Calculated properties

According to r2SCAN on HSE06 geometries, the (Ga_Zr–Cl_O) defect complex in baddeleyite (ZrO₂) (charge -1, spin 1/2, on the O site with 3 Zr at a mean 2.09 Å, about C1 symmetry, nucleus: O with 4 Zr at 2.12 to 2.30 Å, 2.12 Å from the atom with the most spin) (remark: this charge is never the stable one; the sign means little, as η is near 1) has a quadrupole coupling eQVzz/h of ¹⁷O of 0.30 MHz.
At the r2SCAN on HSE06 geometries level, the (Ti_Hf–La_Zr) defect complex in HfZrO₄ [Pc] (polar orthorhombic phase, Hf and Zr in alternate (001) planes, charge 0, spin 1/2, about C1 symmetry, nucleus: O with 1 Ti at 1.92 Å, 1 O at 2.13 Å, 1 Zr at 2.13 Å and 1 La at 2.39 Å, 2.13 Å from the atom with the most spin) (remark: a lower, rearranged state exists) shows a quadrupole coupling eQVzz/h of ¹⁷O of -5.86 MHz and a net spin on the atom (in its Voronoi cell) of 0.388 electrons.
According to r2SCAN on HSE06 geometries, Al on Hf's site next to interstitial Cu in monoclinic HfO2 [P21/c] (charge +1, spin 1/2, about C1 symmetry, nucleus: O with 1 Cu at 1.92 Å and 3 Hf at 2.12 to 2.18 Å, 1.92 Å from the atom with the most spin) has a quadrupole coupling eQVzz/h of ¹⁷O of -2.97 MHz and a net spin on the atom (in its Voronoi cell) of 0.086 electrons.